DFT results

r²SCAN+rVV10 predicts that ML SnS (SnS structure) (at +4% biaxial strain, uniform polarization reversal at fixed lattice, at the transition state) (remark: not checked against measurements) has a shortest Sn–S interatomic distance for Sn with 5 neighbours of 2.54 Å and a maximum Sn–S bond length for Sn with coordination number 5 of 3.45 Å.